| crystal | system | method | remark | result |
|---|---|---|---|---|
| GaN (gallium nitride) | gallium-site aluminum complexed with gallium-site manganese, charge 0, spin 2, about Cs symmetry, nucleus: Mn with 4 N at 1.95 to 2.02 Å, part of the defect and with the most spin | HSE06 | transition-metal guests' couplings missed their lab check; the orbital term is left out, and may be large | ⁵⁵Mn A-tensor principal component (smallest in magnitude) -57.4 MHz; ⁵⁵Mn principal hyperfine coupling constant of intermediate magnitude -110 MHz; largest-magnitude principal value of the ⁵⁵Mn hyperfine tensor -126 MHz; core-polarization (CP) term of the ⁵⁵Mn isotropic HFCC -236 MHz |
| m-zirconia | zirconium-site tungsten, charge 0, spin 1, about C1 symmetry, nucleus: W with 7 O at 2.02 to 2.20 Å, part of the defect and with the most spin | PBEsol on HSE06 geometries | transition-metal guests' couplings missed their lab check; much of the isotropic part may be the PAW potential's error; the PAW potential made test molecules' isotropic parts too large; the orbital term is left out, and may be large; the isotropic part lacks core polarization | isotropic component of the ¹⁸³W hyperfine interaction -104 MHz |